First-principles data

[r²SCAN] Al₇Cu₅Y in Imm2: bulk modulus = 120 GPa
[r²SCAN] NiBa₆Na₂ in Fm-3m: elongation of the equilibrium shape = 1, flatness of the equilibrium shape = 1, mean surface energy of the equilibrium shape = 0.263 J/m², formation energy of a 5 nm particle = 0.115 eV per atom, sphericity of the equilibrium shape = 0.92